{"compound": "Cs2Cd2OSe2", "space_group": "C2/m", "method": "HISS+SOC", "CBM effective mass [mₑ]": 0.25}
{"compound": "Ba4Rh2AuZn", "space_group": "P-6m2", "method": "PET-OMat-S (machine-learned potential)", "ΔE_f [eV/atom]": -0.34}
{"compound": "Ir5Al6", "space_group": "C2/m", "system": "Zn-on-Al substitution (12-fold site), 1 out of 18", "method": "DFT (r2SCAN)", "substitution energy E_sub [eV]": 1.18}
{"compound": "AgCu5Zn4", "space_group": "P4/mmm", "system": "(110) surface, 8.3 Å film", "method": "GAM", "calculated VBM–CBM gap [eV]": 0.00}
{"compound": "Y5Bi4Te", "space_group": "I4/m", "system": "(1 1 0) facet, 13.9 Å thick film", "method": "PET-OMat-S (machine-learned potential)", "surface energy per unit area [J/m²]": 0.73}
{"compound": "ScCu5Ga6Si", "space_group": "P1", "system": "far configuration", "method": "r2SCAN+D3(BJ)-ATM+SOC", "density of states within about 0.4 eV of the Fermi energy [states/eV per atom]": 0.251}
{"compound": "Cd7HgSe7Te", "space_group": "Cm", "system": "neutral missing Se atom (site 6 of 7), 32-atom cell, chemical potentials of the pure elements", "method": "r2SCAN+SOC", "remark": "doubtful: it includes the strain energy of another functional's geometry", "formation enthalpy [eV]": 1.98}
{"compound": "Zr2PtSi2", "space_group": "P4/mbm", "system": "(100) surface, 6.3 Å film", "method": "DFT (LDA)", "remark": "doubtful: the gap is so narrow that the bands may be crossed or inverted", "calculated min. direct gap [eV]": 0.286}
{"compound": "Hf3Ti2Se9Te", "space_group": "P3m1", "system": "vanadium-on-Hf substitution (site 1 of 3), 1 out of 9", "method": "r2SCAN+D3(BJ)", "substitution energy E_sub [eV]": 2.49}
{"compound": "double perovskite Ca2FeOsO6", "system": "neutral F interstitial, 40-atom host supercell", "method": "r2SCAN+rVV10", "remark": "doubtful", "largest local spin magnetic moment μ_spin [Bohr magnetons]": 3.926}
{"compound": "Ga3NAsSb", "space_group": "Cm", "method": "DFT (PBEsol)", "K_0 [GPa]": 79}
{"compound": "MoSnS4", "space_group": "Pmmn", "method": "hybrid DFT (HSE06)", "density of states within about 0.4 eV of the Fermi energy [states/eV per atom]": 0.236}